r²SCAN predicts that a Zn atom (bonded to 4 O; to 5 O without the defect; 2.59 Å from the defect) at an O vacancy holding one H (charge -1; as H on metal; the missing O was bonded to 1 Ga and 3 Zn; nearest metals Ga at 1.8 Å, Zn at 2.0 Å, Zn at 2.0 Å, Zn at 2.6 Å and In at 3.3 Å) in amorphous In-Ga-Zn oxide (In:Ga:Zn = 1:3:6) (remark: such values missed their lab check; a learned potential made the glass; it may ionize in a larger cell; metals trap two of the electrons, and in HSE06 such forms are almost never as stable as charge +1) has a ⁶⁷Zn quadrupolar coupling constant C_Q of 16.7 MHz and a quadrupole asymmetry parameter η of 0.11.

r2SCAN with semicore states gives a Zn atom (bonded to 4 O at 1.97 to 2.07 Å) in amorphous In-Zn mixed oxide with a molar In-to-Zn ratio of 1:2 (defect-free, quenched sample 4) (remark: such values missed their lab check; a learned potential made the glass) a ⁶⁷Zn quadrupolar coupling constant C_Q of 26.6 MHz.

HSE06 on r2SCAN geometries predicts that a Zn atom (bonded to 4 O; 3.79 Å from the defect) at an O vacancy holding one H (charge +1; as H on metal; the missing O was bonded to 1 In and 3 Zn; nearest metals Zn at 2.0 Å, Zn at 2.1 Å, In at 2.4 Å, Zn at 2.8 Å and Zn at 3.4 Å) in amorphous In-Zn mixed oxide with a molar In-to-Zn ratio of 1:3 (remark: such values missed their lab check; a learned potential made the glass) has a ⁶⁷Zn quadrupolar coupling constant C_Q of 23.7 MHz.

HSE06 on r2SCAN geometries gives a Zn atom (bonded to 4 O; 3.03 Å from the defect) at an O vacancy holding one H (charge +1; as H on metal; the missing O was bonded to 2 Ga and 1 Zn; nearest metals Ga at 1.9 Å, Zn at 2.0 Å, Ga at 2.5 Å, Ga at 2.5 Å and Zn at 3.5 Å) in amorphous Ga-Zn mixed oxide with a molar Ga-to-Zn ratio of 2:1 (remark: such values missed their lab check; a learned potential made the glass; includes a lasting rearrangement of the glass) a ⁶⁷Zn quadrupolar coupling constant C_Q of 10.0 MHz.

HSE06 on r2SCAN geometries gives a Zn atom (bonded to 4 O; 3.62 Å from the defect) at an O vacancy holding one H (charge +1; as H on metal; the missing O was bonded to 2 Ga and 1 Zn; nearest metals Zn at 1.9 Å, Ga at 2.0 Å, Ga at 2.4 Å, Zn at 3.2 Å and Ga at 3.3 Å) in amorphous Ga-Zn mixed oxide with a molar Ga-to-Zn ratio of 1:2 (remark: such values missed their lab check; a learned potential made the glass; the sign means little, as η is near 1) a ⁶⁷Zn quadrupolar coupling constant C_Q of 14.2 MHz.

HSE06 on r2SCAN geometries gives a Zn atom (bonded to 4 O; 3.48 Å from the defect) at an O vacancy (charge 0; the missing O was bonded to 3 In and 1 Zn; nearest metals Zn at 1.9 Å, In at 1.9 Å, In at 2.1 Å, In at 2.3 Å and Ga at 3.3 Å) in amorphous multicomponent oxide with In, Ga and Zn cations in a mole ratio of 2:1:3 (remark: such values missed their lab check; a learned potential made the glass) a ⁶⁷Zn quadrupolar coupling constant C_Q of 34.1 MHz.

LAK on r2SCAN geometries predicts that a Zn atom (bonded to 4 O and 1 H; to 4 O without the defect; 1.79 Å from the defect) at an O vacancy with one H 2.3 Å away (charge -1; as H on metal; the missing O was bonded to 1 In and 4 Zn; the metals nearest to the vacant site are Zn at 1.5 Å, Zn at 1.7 Å, Zn at 2.0 Å, Zn at 2.4 Å and In at 2.4 Å) in amorphous In-Zn oxide (In:Zn = 1:5) (remark: such values missed their lab check; a learned potential made the glass; it may ionize in a larger cell; metals trap two of the electrons, and in HSE06 such forms are almost never as stable as charge +1) has a ⁶⁷Zn quadrupolar coupling constant C_Q of 16.6 MHz.

LAK on r2SCAN geometries predicts that a Zn atom (bonded to 4 O; to 5 O without the defect; 2.35 Å from the defect) at an O vacancy (charge 0; the missing O was bonded to 2 Ga and 2 Zn; nearest metals Ga at 1.2 Å, Ga at 1.6 Å, Zn at 2.4 Å, Zn at 2.4 Å and Zn at 3.4 Å) in amorphous Ga-Zn mixed oxide with a molar Ga-to-Zn ratio of 1:1 (remark: such values missed their lab check; a learned potential made the glass) has a ⁶⁷Zn quadrupolar coupling constant C_Q of 16.4 MHz.

LAK on r2SCAN geometries predicts that a Zn atom (bonded to 4 O; 2.52 Å from the defect) at interstitial H (charge -1; as H on metal; nearest metals In at 1.9 Å, In at 2.0 Å, Zn at 2.5 Å, Zn at 2.8 Å and In at 3.0 Å) in amorphous In-Zn mixed oxide with a molar In-to-Zn ratio of 2:1 (remark: such values missed their lab check; a learned potential made the glass; usually not the lowest form at this charge; the sign means little, as η is near 1) has a ⁶⁷Zn quadrupolar coupling constant C_Q of -17.6 MHz.

LAK on r2SCAN geometries gives a Zn atom (neighbours O at 1.92, 2.00 and 2.02 Å; H at 1.67 Å; nearest metal Zn at 2.86 Å; 1.67 Å from the defect) at interstitial H (charge -1; as H on metal; nearest metals Zn at 1.7 Å, In at 2.0 Å, Zn at 2.8 Å, In at 3.3 Å and Zn at 3.4 Å) in amorphous multicomponent oxide with In, Ga and Zn cations in a mole ratio of 1:1:4 (remark: such values missed their lab check; a learned potential made the glass; usually not the lowest form at this charge) a ⁶⁷Zn quadrupolar coupling constant C_Q of 26.8 MHz and a quadrupole asymmetry parameter η of 0.45.

LAK on r2SCAN geometries gives a Zn atom (neighbours O at 1.91, 2.01, 2.07 and 2.08 Å; nearest metal Ga at 3.08 Å; 2.51 Å from the defect) at interstitial H (charge +1; as a hydroxyl; nearest metals Zn at 2.5 Å, Zn at 2.5 Å, In at 2.6 Å, In at 2.7 Å and In at 2.8 Å) in amorphous multicomponent oxide with In, Ga and Zn cations in a mole ratio of 1:3:2 (remark: such values missed their lab check; a learned potential made the glass) a ⁶⁷Zn quadrupolar coupling constant C_Q of -17.5 MHz and a quadrupole asymmetry parameter η of 0.76.

HSE06 on r2SCAN geometries predicts that a Zn atom (bonded to 4 O; 3.58 Å from the defect) at two interstitial H from a split H2 (charge 0; as one H on metal and a hydroxyl; the metals nearest to either H are Zn at 1.7 Å, Zn at 1.7 Å, Zn at 2.3 Å, Ga at 2.4 Å and Ga at 2.6 Å) in InGaZnO4 (amorphous, low density, 5.53 g/cm³) (remark: such values missed their lab check; a learned potential made the glass) has a ⁶⁷Zn quadrupolar coupling constant C_Q of -29.1 MHz.

LAK on r2SCAN geometries gives a Zn atom (bonded to 4 O at 1.98 to 2.07 Å) in amorphous Ga-Zn mixed oxide with a molar Ga-to-Zn ratio of 1:5 (defect-free, quenched sample 6) (remark: such values missed their lab check; a learned potential made the glass) a ⁶⁷Zn quadrupolar coupling constant C_Q of 14.4 MHz.

r²SCAN predicts that a Zn atom (bonded to 3 O; 3.01 Å from the defect) at an O vacancy holding one H (charge -1; as H on metal; the missing O was bonded to 1 In, 1 Ga and 2 Zn; nearest metals In at 1.7 Å, Zn at 2.1 Å, Zn at 2.2 Å, Ga at 2.6 Å and Ga at 3.5 Å) in amorphous In-Ga-Zn oxide (In:Ga:Zn = 1:1:2) (remark: such values missed their lab check; a learned potential made the glass; metals trap two of the electrons, and in HSE06 such forms are almost never as stable as charge +1) has a ⁶⁷Zn quadrupolar coupling constant C_Q of 53.9 MHz and a quadrupole asymmetry parameter η of 0.29.

HSE06 on r2SCAN geometries predicts that a Zn atom (bonded to 4 O; 3.93 Å from the defect) at interstitial H (charge +1; as a hydroxyl; nearest metals In at 2.4 Å, Zn at 2.4 Å, In at 2.7 Å, Zn at 2.7 Å and In at 2.7 Å) in amorphous In-Zn mixed oxide with a molar In-to-Zn ratio of 1:1 (remark: such values missed their lab check; a learned potential made the glass) has a ⁶⁷Zn quadrupolar coupling constant C_Q of 27.9 MHz.

HSE06 on r2SCAN geometries predicts that a Zn atom (bonded to 4 O; 3.00 Å from the defect) at interstitial H (charge -1; as H on metal; nearest metals Ga at 1.6 Å, In at 2.0 Å, Zn at 3.0 Å, Ga at 3.1 Å and In at 3.5 Å) in amorphous multicomponent oxide with In, Ga and Zn cations in a mole ratio of 2:3:1 (remark: such values missed their lab check; a learned potential made the glass; usually not the lowest form at this charge; includes a lasting rearrangement of the glass) has a ⁶⁷Zn quadrupolar coupling constant C_Q of 28.7 MHz.